Computed values

BN (boron nitride) (space group F-43m); HSE06 hybrid DFT; magnetic moment per atom: 0.00 μB/atom
BaIrAl3 (space group Imma); r2SCAN+rVV10; magnetic moment per atom: 0.00 μB/atom
Fe<sub>3</sub>Al<sub>3</sub>Si<sub>2</sub> (space group P-1); r2SCAN meta-GGA; magnetic moment per atom: 0.00 μB/atom
VFe<sub>6</sub>Ge (space group P4/mmm); r2SCAN meta-GGA; magnetic moment per atom: 1.58 μB/atom
LaNiGe2 (space group Cmcm); r2SCAN meta-GGA; magnetic moment per atom: 0.00 μB/atom
Sc<sub>2</sub>GaTe (space group Cmcm); r2SCAN+rVV10; magnetic moment per atom: 0.00 μB/atom
Ti<sub>2</sub>Be<sub>2</sub>Ga (space group Cmmm); r2SCAN meta-GGA; magnetic moment per atom: 0.00 μB/atom
SrLaNiO<sub>4</sub> (space group I4mm); r2SCAN meta-GGA; magnetic moment per atom: 0.00 μB/atom